Computed values

r²SCAN+rVV10 gives the Ca3SnO(100) [Pm-3m]/ZnSiN2(100) [Pna21] interface a separation work of 1.73 J/m2, a smallest cross-interface atomic separation of 1.66 Å and an interface dipole potential step ΔV of -1.74 eV. r²SCAN+rVV10 predicts that the Pt(100) [Fm-3m]/NaTmS2(10-14) [R-3m] interface (remark: this method failed a lab check: work of separation) has a separation work of 1.87 J/m2. r²SCAN+rVV10 gives the TaNi3(001) [Pmmn]/CuTe(001) [Pmmn] interface a separation work of 1.44 J/m2, a smallest cross-interface atomic separation of 2.44 Å and a junction contact potential of 0.274 eV. r²SCAN+rVV10 predicts that the Al(100) [Fm-3m]/Na(100) [Im-3m] interface has a separation work of 0.964 J/m2, a smallest cross-interface atomic separation of 3.02 Å and a junction contact potential of 1.69 eV. r²SCAN+rVV10 gives Ba(110) on Ti-terminated Ti2AlC(0001) an ideal work of separation (W_sep) of 1.85 J/m2, a Wad (capped at 2γ_metal) of 0.798 J/m2, a contact angle θ of 0 degrees and an interfacial distance of 3.06 Å. r²SCAN+rVV10 predicts that the SiSe2(110) [Ibam]/Ba2OTe(001) [P4/nmm] interface has a separation work of 0.207 J/m2, a smallest cross-interface atomic separation of 3.35 Å and an interface dipole potential step ΔV of 0.0750 eV. r²SCAN+rVV10 gives the Co(111) [Fm-3m]/ZrRu(110) [Pm-3m] interface a separation work of 4.31 J/m2, a smallest cross-interface atomic separation of 2.45 Å and a junction contact potential of 0.787 eV. r²SCAN+rVV10 gives the Ru(10-10) [P63/mmc]/Ag2ZnSiS4(010) [Pc] interface (remark: this method failed a lab check: work of separation) a separation work of 1.89 J/m2. r²SCAN+rVV10 gives the CaO(100) [Fm-3m]/BaMgF4(010) [Cmc21] interface a separation work of 0.520 J/m2, a smallest cross-interface atomic separation of 2.37 Å and an interface dipole potential step ΔV of -0.273 eV. r²SCAN+rVV10 gives the Na(111) [Im-3m]/V2AlC(0001) [P63/mmc] interface a separation work of 1.38 J/m2, a smallest cross-interface atomic separation of 2.83 Å and a junction contact potential of -2.30 eV. r²SCAN+rVV10 predicts that the CuAl(11-2) [C2/m]/ZrO2(100) [P42/nmc] interface, lattice match 2 (remark: this method failed a lab check: work of separation) has a separation work of 1.50 J/m2. r²SCAN+rVV10 gives the MgPd(110) [Pm-3m]/B6O(10-11) [R-3m] interface (remark: this method failed a lab check: work of separation) a separation work of 3.37 J/m2. r²SCAN+rVV10 gives Cmcm TiSi2(010) on Fm-3m LaSb(100) a separation work of 1.65 J/m2, a smallest cross-interface atomic separation of 2.64 Å and a junction contact potential of -0.154 eV. r²SCAN+rVV10 gives the TbZn(110) [Pm-3m]/Mo3Ga(110) [Pm-3n] interface a separation work of 3.74 J/m2, a smallest cross-interface atomic separation of 2.60 Å and a junction contact potential of -0.263 eV. r²SCAN+rVV10 predicts that the FePt(001) [P4/mmm]/ZnAl2O4(110) [Fd-3m] interface, lattice match 2 (remark: this method failed a lab check: work of separation) has a separation work of 2.09 J/m2. r²SCAN+rVV10 gives the MoO2(100) [P42/mnm]/Cu(110) [Fm-3m] interface, lattice match 2 a separation work of 1.19 J/m2, a smallest cross-interface atomic separation of 1.93 Å and a junction contact potential of 1.75 eV. r²SCAN+rVV10 gives Bi(0001) on Nb2O5(111) (remark: this method failed a lab check: a work of adhesion's change between two substrates) an ideal work of separation (W_sep) of 0.320 J/m2 and a Wad (capped at 2γ_metal) of 0.320 J/m2. r²SCAN+rVV10 gives the In(001) [I4/mmm]/PdCu3(100) [Pm-3m] interface a separation work of 2.49 J/m2, a smallest cross-interface atomic separation of 2.52 Å and a junction contact potential of -0.943 eV. r²SCAN+rVV10 gives P63/mcm Nb5N6(0001) on R-3m Pt3Te4(0001) a separation work of 1.73 J/m2, a smallest cross-interface atomic separation of 2.73 Å and a junction contact potential of -1.29 eV. r²SCAN+rVV10 predicts that the PdCoO2(01-12) [R-3m]/ScAs(100) [Fm-3m] interface has a separation work of 1.32 J/m2, a smallest cross-interface atomic separation of 1.96 Å and a junction contact potential of 0.660 eV. r²SCAN+rVV10 predicts that the Zn3Mo2O9(10-2) [P21/m]/PtO2(110) [Pnnm] interface has a separation work of 1.32 J/m2, a smallest cross-interface atomic separation of 1.92 Å and an interface dipole potential step ΔV of -0.611 eV. r²SCAN+rVV10 gives the KYS2(10-14) [R-3m]/Ge(110) [Fd-3m] interface a separation work of 0.580 J/m2, a smallest cross-interface atomic separation of 2.45 Å and an interface dipole potential step ΔV of -1.45 eV. r²SCAN+rVV10 gives Fm-3m NiSi2(110) on C2221 BaNb2O6(010) (remark: this method failed a lab check: work of separation) a separation work of 0.685 J/m2. r²SCAN+rVV10 predicts that the RuTe2(100) [Pa-3]/HfSe2(0001) [P-3m1] interface has a separation work of 0.272 J/m2, a smallest cross-interface atomic separation of 3.39 Å and an interface dipole potential step ΔV of -0.287 eV.